* Ru2NiAgAl6 (space group No. 38): HISS density of states within about 0.2 eV of the Fermi level 0.093 states/eV per atom